{"compound": "Sc5Co2In4", "space_group": "Pbam", "system": "(100) surface, 3.7 Å film", "method": "DFT-LDA", "remark": "doubtful", "work function [eV]": 3.42}
{"compound": "Nb2TiZr2N5 (110) surface", "space_group": "I4mm", "system": "6.6 Å thick film", "method": "HSE12s", "remark": "doubtful: the cell's symmetry or starting geometry may have kept it from a lower structure", "work function [eV]": 2.34}
{"compound": "Nb2Co2In", "space_group": "P4/mbm", "system": "(100) surface, 7.0 Å film", "method": "r2SCAN+rVV10", "work function [eV]": 4.14}
{"compound": "Ge2S3Te", "system": "atomically thin sheet", "method": "r2SCAN meta-GGA", "work function [eV]": 5.35}
{"compound": "RhSr2 (111) surface", "space_group": "Fm-3m", "system": "8.3 Å thick film", "method": "DFT (PBEsol)", "work function [eV]": 2.40}
{"compound": "Ga2Ni2Ca (100) surface", "space_group": "I4/mmm", "system": "8.1 Å thick film", "method": "DFT (PBEsol)", "work function [eV]": 3.97}
{"compound": "Ag2Nb3Se6Te", "space_group": "Amm2", "system": "(010) surface, 15.2 Å film", "method": "DFT (PBEsol)", "work function [eV]": 4.27}
{"compound": "SnPd5", "system": "film, in (110) orientation,, ~9 Å slab cut parallel to {111} of the cubic parent structure, with Cu occupying the outermost Pd sites", "method": "HSE06 hybrid DFT", "work function [eV]": 4.58}
{"compound": "WTa3", "system": "film, in (110) orientation,, with a thickness of about 9 Å", "method": "HSE06 hybrid DFT", "work function [eV]": 4.90}
{"compound": "Ru2BaAs2", "system": "film, in (101) orientation,, film thickness ~8 Å, plane indexed on the ordered lattice, Bi replacing the outermost As atoms", "method": "DFT-LDA", "work function [eV]": 4.50}
{"compound": "MoVTa4", "system": "film, in (110) orientation,, with a thickness of about 9 Å", "method": "HSE06 hybrid DFT", "work function [eV]": 4.87}
{"compound": "B2 ZnSc (110) surface", "system": "7.0 Å thick film", "method": "DFT (PBEsol)", "work function [eV]": 4.00}
{"compound": "ScTeSe (010) surface", "space_group": "Cmcm", "system": "7.2 Å thick film", "method": "DFT (PBEsol)", "work function [eV]": 5.89}
{"compound": "LaYAgAl", "space_group": "F-43m", "system": "(110) surface, 5.2 Å film", "method": "r2SCAN meta-GGA", "work function [eV]": 2.92}
{"compound": "ScRuPtSn", "space_group": "I-4m2", "system": "(100) surface, 8.6 Å film", "method": "r2SCAN meta-GGA", "work function [eV]": 3.98}
{"compound": "SrMgAg", "system": "(100) film, about 8 Å thick (on the ordered crystal's own axes), with Pt for the outermost Ag", "method": "DFT (PBEsol)", "work function [eV]": 3.37}
{"compound": "GaY6Te5 (010) surface", "space_group": "C2/m", "system": "12.8 Å thick film", "method": "HSE06 hybrid DFT", "work function [eV]": 2.84}
{"compound": "LaAu", "space_group": "Pnma", "system": "(001) surface, 11.8 Å film", "method": "r2SCAN+D3(BJ)-ATM", "work function [eV]": 2.72}
{"compound": "CrCo3", "space_group": "I4/mmm", "system": "(100) surface, 3.5 Å film", "method": "HSE03", "work function [eV]": 4.15}
{"compound": "MgY2Sc", "system": "(110) film, about 7 Å thick, with Al for the outermost Mg", "method": "HSE06 hybrid DFT", "work function [eV]": 2.94}
{"compound": "V", "system": "film, in (111) orientation,, approximately 8 Å thick, with W on the outermost V sites", "method": "r2SCAN meta-GGA", "work function [eV]": 4.09}
{"compound": "Ni4Zr3Si2 (10-10) surface", "space_group": "P-62m", "system": "21.8 Å thick film", "method": "r2SCAN+rVV10", "work function [eV]": 3.87}
{"compound": "SnPtRhSc (100) surface", "space_group": "I-4m2", "system": "8.4 Å thick film", "method": "DFT (PBEsol)", "work function [eV]": 4.08}
{"compound": "CoIrGe2 (110) surface", "space_group": "Fm-3m", "system": "8.5 Å thick film", "method": "optB86b-vdW+SOC", "remark": "doubtful", "work function [eV]": 4.85}